First-principles data

1. silanol-terminated SiO₂(101) in the α-cristobalite structure, αOH = 4.9 OH/nm² (single silanols only), reaction O-SiMe3* + AlCl3 → O-AlCl2* + SiMe3Cl (inhibitor's displacement; following O-H* + SiMe3(NMe2) → O-SiMe3* + HNMe2; the grafted Si is bonded to one O of the surface), A = 1.63 nm² per surface cell: ωB97M-V//r2SCAN+rVV10 (remark: not checked against measurements) reactant adsorption energy (negative if bound) -1.66 eV, reaction energy at the most stable site found, from separated reactants to separated products -0.91 eV
2. unsupported (110) nanosheet comprising 8 cationic layers of m-ZrO₂ (P21/c), 3 NH₃ adsorbed on each surface per 39 Å² cell: r2SCAN on r2SCAN+rVV10 geometries (remark: not checked against measurements; some molecules are loosely bound and turn easily; sensitive to the arrangement of H) unsigned vacuum potential jump ΔV_vac between opposite faces 0.00 eV
3. amorphous In-Ga-Zn-O (In:Ga:Zn = 4:1:1), O atom (bonded to 3 In and 1 Zn; 3.80 Å from the defect) at an O vacancy holding one H (charge +1; as H on metal; the missing O was bonded to 3 In and 1 Zn; nearest metals Zn at 1.9 Å, In at 2.1 Å, In at 2.2 Å, In at 2.4 Å and In at 3.6 Å): LAK on r2SCAN geometries (remark: such values missed their lab check; a learned potential made the glass) ¹⁷O quadrupole coupling constant (C_Q) -2.53 MHz
4. a-GaZnO (Ga:Zn = 2:1), 48 Ga atoms, quenched sample no. 1, free of defects: HSE06 on r2SCAN geometries (remark: such values missed their lab check; a learned potential made the glass) mean absolute C_Q(⁷¹Ga) (all sites) 15.6 MHz, average magnitude of C_Q(⁷¹Ga) for the 37 Ga atoms bonded to 4 O 15.9 MHz, average magnitude of C_Q(⁷¹Ga) for the 11 Ga atoms bonded to 5 O 14.6 MHz
5. gaseous SiI(OMe)2, name: iododimethoxosilicon: ωB97M-V without VV10//ωB97X-D3(BJ) (remark: not checked against measurements) electronic contribution to the mean static polarizability 14.7 Å³
6. N(CH₃)₂ surface species on an Al₃Ta(110) slab with aluminum termination: rev-vdW-DF2 nearest surface Al distance from adsorbate N 2.02 Å, intra-adsorbate C–H bond length 1.10 Å, intra-adsorbate C–N bond length 1.48 Å
7. polar orthorhombic (Pca21) Hf0.5Zr0.5O2 with La on 6.25% of the cation sites and F on 3.12% of the anion sites, stress-free, one quasi-random Hf15Zr15La2O62F2 cell, lowest unconstrained path found for polarization reversal in 32 formula units: r2SCAN+rVV10 (remark: the saddle is unconfirmed) volume per cation site (TS) 34.38 Å³, calculated band gap Eg (at the transition state) 4.68 eV
8. β-Si₃N₄(0001) (6.0 NH₂/nm², 6.0 NH/nm²), adsorbed product of the step N-H* + SiHCl3 → N-SiHCl2* + HCl, areal coverage of 0.67 per square nanometer: r2SCAN on r2SCAN+rVV10 geometries (remark: the product may have lower forms) ΔE_vac relative to the adsorbate-free surface 0.61 eV
9. a Si dangling bond (backed by two Si and one O) near the interface of Al2O3 on Si(001), 0.6 Å into the Si from interface 2, the lower (001) face of Si against Al2O3, total charge 0, reaction: Si-H → bare Si + H in a nearby bond: r²SCAN (remark: one path at one site in one model; the same calculation in HSE06 missed its lab check) forward activation energy 2.64 eV, barrier height for the reverse reaction 0.61 eV, reaction energy 2.03 eV
10. NH₃ adsorbed on the clean Ru(10-10) surface, undissociated, 1.09 molecules/nm²: r2SCAN+rVV10 surface deformation energy 0.03 eV, molecular deformation energy on adsorption 0.01 eV, interaction energy of adsorbate and substrate frozen in their adsorbed geometries -1.44 eV, nonlocal dispersion component of E_ads -0.18 eV, adsorption-induced change in zero-point energy 0.10 eV, maximum adsorbate vibrational wavenumber (harmonic approximation) 3558 1/cm
11. P21/c monoclinic phase of Hf₀.₅Zr₀.₅O₂ with Sc dopants at 6.25% of cation sites and charge-neutralizing O vacancies at 1.56% of sites, coherent with the (001) plane of the polar phase at -1% biaxial strain, in its own most stable orientation, one SQS supercell (Hf₁₅Zr₁₅Sc₂O₆₃): r²SCAN (remark: not checked against measurements) film energy relative to the polar orthorhombic phase (Pca2_1) film -44.1 meV per formula unit
12. rock salt GaN with Sc on 8.33% of the cation sites, stress-free, one quasi-random Ga44Sc4N48 cell: r²SCAN cell length a 4.245 Å